Task: estimate the HSE06 ΔSCF on r²SCAN+rVV10 geometries result for an F atom (bonded to C, and to Hf of the surface) of intact adsorbed hexafluorobutadiene on fluorinated m-HfO$_{2}$($\bar{1}$11) at a coverage of 18.3 F atoms nm⁻² (at a coverage of 0.76/nm²) (remark: not checked against measurements; the surface is metastable, as it has a lower form).
Answer: core-level F 1s binding-energy shift (relative to F bonded to C in gaseous C4F6, 1.35 Å from its heavy neighbour) -0.22 eV